Compound; Symmetry; System; Theory; Remark; Result
tetragonal C₄NbTa₄; I4/m; -; PET-OMat-S (machine-learned potential); without LO-TO splitting; top zone-centre optical mode 704 cm^-1
tetragonal yttrium dicarbide; -; sulfur replacing carbon (S_{C}), 10% S doping; HSE06; -; electronic density of states near the Fermi level (within about 0.4 eV) 0.179 states/eV per atom
orthorhombic Co₂NiPd₃Ti₆; Cmmm; -; HSE12; doubtful: the cell and its end members may not have kept one structure; ΔH_mix relative to Ti₂CoPd (P4/mmm) and Ti₂NiPd (P4/mmm) 0.832 meV per atom
V2Mo; -; (110) film, about 11 Å thick; rev-vdW-DF2; -; calculated bandgap 0.00 eV
Ag3Al; C2/m; -; OFR2; doubtful: it includes the strain energy of another functional's geometry; ΔE_f -0.05 eV/atom
orthorhombic Al₁₂CoFe; Amm2; neutral cobalt on the aluminum site (Co_{Al}) (next to 10 Al and 1 Fe), periodic cell with 28 atoms; r²SCAN; -; "mean radial displacement of the defect's first coordination shell (positive outward) -0.110 Å; largest host-atom relaxation distance 0.289 Å"
trigonal Ga₂La₂NiPd₃; P3m1; neutral gallium on the palladium site (Ga_{Pd}) (site 1 of 3), 32-atom cell, chemical potentials of the pure elements; r²SCAN+rVV10; -; defect formation energy 0.74 eV
monoclinic HIOPb; C2/m; 2D form, 1 monolayer; HISS; -; calculated bandgap 3.69 eV
La6SiGe2Se3; P-1; P substituting for Ge, 1 in 6; r²SCAN; -; "a 4.386 Å; b lattice parameter 8.788 Å; c-axis lattice parameter 9.825 Å; avg. dopant–NN distance (6 neighbors) 3.040 Å; change in cell volume per atom -0.646 %"
KAsSeO6; P312; (11-20) surface, 9.7 Å film; HSE06; -; valence band maximum below the vacuum level 8.41 eV
rhombohedral Co₃Ni (11-20); R-3m; slab thickness = 6.1 Å; r²SCAN+rVV10; -; magnetic moment per atom 1.60 Bohr magnetons per atom
tetragonal AgPt₄Zn₅ (110); P4/mmm; slab thickness = 8.0 Å; r²SCAN+SOC; doubtful: it includes the strain energy of another functional's geometry; surface formation energy 1.64 J/m^2